First-principles data

rev-vdW-DF2 gives Rh(acac)3 adsorbed on Rh(111) precovered with 2.5 CH3 per nm² (1.57 nm² cell, acac: acetylacetonate) (remark: the search may have missed a lower arrangement of the layer) a shortest C-Rh distance (adsorbate C, surface Rh) of 2.15 Å, a shortest O-Rh distance (adsorbate O, surface Rh) of 2.04 Å, a longest C-C bond length in the adsorbate of 1.52 Å, a longest intra-adsorbate Rh-O bond length of 2.09 Å and a longest intra-adsorbate C-O bond length of 1.41 Å.
HSE06 on r2SCAN geometries predicts that the (101̄0) inversion domain boundary with the Holt structure in AlN (space group P6₃mc) (after sliding sideways from the ideal structure, repeated every 30 Å) (remark: not checked against measurements) has a calculated narrowing of the energy gap Eg of 3.533 eV, a valence band maximum relative to that of the perfect crystal of 2.872 eV, a ΔEc relative to the perfect crystal (positive = higher in energy) of -0.661 eV and a calculated Eg without the fault of 5.596 eV.
r2SCAN+SOC + Boltzmann transport with a constant mean free path predicts that LaAl₄ (space group I4/mmm) (r2SCAN structure) (remark: the same calculation in r2SCAN missed its lab check) has a weak-field ordinary Hall coefficient at 295 K with the magnetic field along the a axis of 2.17 ×10⁻¹⁰ m³/C, a normal Hall coefficient at 295 K in a weak magnetic field parallel to c (negative for n-type conduction) of 4.33 ×10⁻¹⁰ m³/C and an orientationally averaged weak-field ordinary Hall coefficient at 295 K of 2.89 ×10⁻¹⁰ m³/C.
a collision-limit estimate on r2SCAN-D4//PBE0-D3(BJ) with Lindemann falloff predicts that the gas-phase reaction Al(N(CH3)2)Cl2 → AlCl2 + N(CH3)2 (remark: not checked against measurements) has an upper bound on the rate constant as log10(k/s⁻¹), 300 °C, 100 Pa N₂ of -13.0.
harmonic transition-state theory on optB88-vdW//rev-vdW-DF2 predicts that the surface step cyclo[CH(SiCl)CHCHCHCH]* → (Cp)* + SiCl* on the Si-terminated C54-TiSi₂(111) surface (remark: the same calculation in rev-vdW-DF2 missed its lab check on barriers; the surface itself rearranges) has a log10 of the reverse rate coefficient in s⁻¹ per surface site at 300 °C, for unit coverages of the reacting species of 6.5.
DFT-r2SCAN gives Zn on Si's site in diamond cubic Si (space group Fd-3m) (in its lowest form at each charge) a defect relaxation volume in charge state -1 at EF = E_VBM of 1.5 Å³, a relaxation volume for q = -1, EF at the CBM of 4.3 Å³, a dE_f/dε_∥ ((001) biaxial strain, tension positive, charge state -1, EF = E_VBM) of -11 meV/%, a minimum ∂E_form/∂ε over orientations, uniaxial tension along [110] with lateral relaxation, charge state -1, Fermi level at Ev of -32 meV/% and a max ∂E_form/∂ε for [110] uniaxial stress, tension positive, maximum taken over orientations, charge state q = -1, εF = VBM of 21 meV/%.
HSE06 on r2SCAN geometries gives an O atom (bonded to 3 In and 1 Zn; 2.59 Å from the defect) at interstitial H (charge -1; as H on metal; nearest metals In at 1.8 Å, Ga at 2.8 Å, In at 3.1 Å, In at 3.1 Å and Zn at 3.2 Å) in amorphous InGaZnO4 of low density (4.75 g/cm³) (remark: such values missed their lab check; a learned potential made the glass; usually not the lowest form at this charge) a ¹⁷O C_Q of 3.89 MHz.
DFT-r2SCAN gives the (021) twin plane in monoclinic ZrO₂ (remark: not checked against measurements) a W_sep (perfect crystal, cleaved on the boundary planes) of 3.92 J m⁻².